Relaxed structures from a DFT study of these cases:
- the etch step (*Si)2(*SiH)SiF + F(g) → (*Si)(*SiH)SiF2 + *Si• (F• breaking the Si-Si back bond) on Si(100)-(2×1), with one H on each dimer atom
- the etch step F(g) → F (on its neighbour Si), with the surface's Si-Si parted (the first reaction of F• near the Si-Si back bond of (*Si)2(*SiH)SiF) on Si(100)-(2×1), with one H on each dimer atom

They can include metastable forms and reference structures, such as a clean host or a free molecule. Learned potentials proposed many of the starting structures, and made any amorphous part.

A slab (F2H23Si56, net moment 1 μB), relaxed in r2SCAN+rVV10 with the first 32 atoms held:
81
Lattice="10.8715 0 0 0 10.8715 0 0 0 25" pbc="T T F"
H 0.806 0.806 6.005
H 6.239 0.804 6
H 1.912 1.912 6.005
H 7.35 1.914 6
H 3.524 3.524 6.005
H 8.957 3.522 6
H 4.63 4.63 6.005
H 10.068 4.632 6
H 0.804 6.239 6
H 6.242 6.242 6.005
H 7.348 7.348 6.005
H 1.914 7.35 6
H 3.522 8.957 6
H 8.959 8.959 6.005
H 4.632 10.068 6
H 10.066 10.066 6.005
Si 0 0 6.928
Si 5.436 0 6.928
Si 2.718 2.718 6.928
Si 8.154 2.718 6.928
Si 0 5.436 6.928
Si 5.436 5.436 6.928
Si 2.718 8.154 6.928
Si 8.154 8.154 6.928
Si 4.077 1.359 8.287
Si 9.513 1.359 8.287
Si 1.359 4.077 8.287
Si 6.795 4.077 8.287
Si 4.077 6.795 8.287
Si 9.513 6.795 8.287
Si 1.359 9.513 8.287
Si 6.795 9.513 8.287
Si 8.13 0.026 9.642
Si 5.462 2.699 9.641
Si 10.854 2.74 9.642
Si 8.159 5.42 9.642
Si 2.696 5.462 9.644
Si 0.028 8.133 9.639
Si 2.746 10.837 9.648
Si 5.412 8.171 9.651
Si 1.37 1.359 10.916
Si 4.091 4.091 10.914
Si 6.779 6.788 10.943
Si 9.522 9.518 10.908
Si 6.794 1.365 11.081
Si 9.5 4.078 11.059
Si 1.361 6.799 11.084
Si 4.073 9.492 11.102
Si 0.01 0.003 12.232
Si 2.743 2.732 12.221
Si 8.163 8.162 12.219
Si 5.423 5.424 12.284
Si 5.433 0.004 12.475
Si 8.168 2.72 12.478
Si 10.841 5.452 12.451
Si 2.709 8.132 12.526
Si 1.359 3.963 13.613
Si 9.602 1.288 13.721
Si 3.997 1.438 13.72
Si 6.75 4.146 13.745
Si 9.435 6.884 13.721
Si 6.893 9.461 13.695
Si 1.281 9.598 13.738
Si 4.152 6.705 13.802
Si 2.206 0.526 14.95
Si 0.511 2.234 14.943
Si 5.98 7.698 14.931
Si 10.36 8.669 14.95
Si 8.665 10.377 14.938
Si 5.053 3.097 15
Si 7.656 5.965 14.954
Si 3.802 5.066 15.509
F 2.384 4.957 16.248
H 2.594 0.155 16.342
H 0.121 2.64 16.323
H 5.566 2.569 16.3
H 8.045 5.602 16.347
H 5.63 8.129 16.313
H 10.733 8.286 16.342
H 8.269 10.755 16.327
F 4.71 5.614 16.727
